Computed values

| Formula | Symmetry | Case | Theory | Remark | Result | experiment |
|---|---|---|---|---|---|---|
| rubidium magnesium gold sulfide RbMgAuS₂ | #67 | - | HSE06 | - | formation energy -1.1 eV/atom | - |
| copper magnesium aluminum sulfide CuMg₂AlS₄ | #82 | - | r2SCAN | without LO-TO splitting | top zone-centre optical mode 438 cm^-1 | - |
| rubidium tin arsenide RbSnAs | #160 | - | PBEsol0 | - | theoretical lowest direct band-gap energy E_dir 1.369 eV | - |
| Ba2 Ge1 S2 Se2 | #11 | - | PBEsol | - | hole effective mass (harmonic mean over directions) 0.553 m_e; polycrystalline shear modulus in the Voigt-Reuss-Hill approximation 16.66 GPa; modulus of elasticity (Hill average) 42.62 GPa; highest zone-center phonon frequency of the computed cell 388.9 cm^-1; Poisson's ratio from the Hill-averaged bulk and shear moduli 0.279; polycrystalline P-wave velocity 3.371 km/s | - |
| Ag1 K3 O2 Rb2 Te1 | #25 | (100)-plane biaxial strain: +2% | TASK | - | theoretical lowest direct band-gap energy E_dir 3.184 eV | - |
| Ca3 S1 Sr1 Te3 | #38 | - | PBEsol | - | mean clamped-ion dielectric constant 6.434; mean long-wavelength refractive index 2.537 | - |
| zirconium tungsten silicide Zr₃WSi₂ | #42 | - | LDA | doubtful: it includes the strain energy of another functional's geometry | formation energy -0.6 eV/atom | - |
| C4 Cd1 N8 Sr2 Zn1 | #38 | - | SevenNet-0 (machine-learned potential) | - | formation energy -0.5 eV/atom | - |
| N2 O1 Zr2 | #139 | - | PBEsol | - | V/N 18 A^3/atom | - |
| Bi1 Cl1 S2 Sr1 | #12 | - | r²SCAN+D4 | doubtful: it includes the strain energy of another functional's geometry | formation energy -1.6 eV/atom | - |
| Ag3 O4 P1 | #164 | -0.5% axial strain in the [11-20] direction | DD-PBE0 | - | theoretical band gap 2.4 eV | - |
| strontium magnesium nitride SrMg₂N₂ | #164 | - | r2SCAN | - | theoretical lowest direct band-gap energy E_dir 2.420 eV | - |
| calcium indium iron fluoride CaInFeF₆ | #149 | - | HSE06 | - | hole effective mass (harmonic mean over directions) 1.715 m_e; maximum spin magnetic moment on a single atom 4.264 Bohr magnetons | - |
| Ta-V-Cr-Co compound Ta₂VCrCo₂ | #12 | - | PBEsol+SOC | - | theoretical band gap 0.0 eV | - |
| B3 ZnO | - | biaxially strained by +1.6% in the (110) plane, cell otherwise fixed | HSE06 | - | theoretical lowest direct band-gap energy E_dir 2.119 eV | unstrained ZnO (zinc blende, F-43m): band gap = 3.27 eV |
| Li1 Sb1 Te2 | #166 | - | r2SCAN | without LO-TO splitting | top zone-centre optical mode 206 cm^-1 | - |
| Ca-Rh-In compound Ca₂Rh₃In | #166 | - | PET-OMat-S (machine-learned potential) | - | elastic stiffness constant C44 33.53 GPa; Poisson's ratio from the Hill-averaged bulk and shear moduli 0.324; polycrystalline P-wave velocity 4.591 km/s; polycrystalline transverse sound velocity 2.345 km/s; θD^el 289.9 K | - |
| ordered Sr₀.₂₅Ca₀.₇₅O₂ | #3 | - | HSE06 | - | crystal density 3.491 g/cc; average nearest-neighbor distance 1.785 angstrom; a-axis length 6.842 angstrom; b-axis lattice constant 3.707 angstrom; c-axis length 7.107 angstrom; β (conventional cell) 117.6 deg | - |
| sodium lithium vanadium oxide NaLi₂V₃O₆ | #8 | using the NaLi₂Nb₃O₆ cell parameters | PET-OMAD-S (machine-learned potential) | - | lowest optical-branch frequency at the BZ center (negative for an imaginary mode) 158.3 cm^-1 | - |
| ZrAl3-type Pd₃In | #139 | +2% axial strain in the [001] direction | HSE06 | - | theoretical band gap 0.0 eV | - |
| half-Heusler TiIrSb | F-43m | - | PBEsol | - | hole effective mass (harmonic mean over directions) 0.574 m_e; polycrystalline shear modulus in the Voigt-Reuss-Hill approximation 67.04 GPa; modulus of elasticity (Hill average) 178.1 GPa; elastic stiffness constant C11 252.4 GPa; elastic stiffness constant C12 133.1 GPa | - |
| tetragonal zircon BiVO₄ | #141 | +0.8% axial strain in the [100] direction | PBEsol | - | theoretical lowest direct band-gap energy E_dir 2.574 eV | - |
| Ag-Ni compound AgNi₇ | #123 | using the AgCu₇ cell parameters | rVV10+SOC | - | electronic DOS in a window of about ±0.2 eV centered on the Fermi energy 1.575 states/eV per atom; maximum spin magnetic moment on a single atom 0.640 Bohr magnetons; maximum absolute m_orb over all atomic sites 0.057 Bohr magnetons | - |
| scandium vanadium oxide ScVO₄ | #13 | - | PET-OMat-S (machine-learned potential) | - | lowest optical-branch frequency at the BZ center (negative for an imaginary mode) 82.45 cm^-1 | - |
| titanium molybdenum vanadium carbide Ti₄MoV₃C₄ | #160 | - | PBEsol | - | theoretical band gap 0.0 eV | - |
| tantalum niobium cobalt germanide Ta₃NbCo₄Ge₄ | #215 | +0.5% axial strain in the [110] direction | HSE12 | without LO-TO splitting | top zone-centre optical mode 328 cm^-1 | - |
| Mg1 Se2 Te2 Zn3 | #38 | - | HSE06 | - | theoretical lowest direct band-gap energy E_dir 2.031 eV; hole effective mass (harmonic mean over directions) 0.312 m_e | - |
| Ti-Pd-Au compound TiPdAu | #107 | - | SCAN | - | V/N 16 A^3/atom | - |
| La5C | R-3m | - | r²SCAN+SOC | doubtful: it includes the strain energy of another functional's geometry | formation energy -0.1 eV/atom | - |
| YAuSSe | Cmm2 | - | PBEsol | - | incompressibility 68 GPa | - |
| LiAgSO4 | I-4 | - | TASK | - | theoretical band gap 4.6 eV | - |
| RhCuAl6 | Cmmm | - | PBEsol | - | incompressibility 108 GPa | - |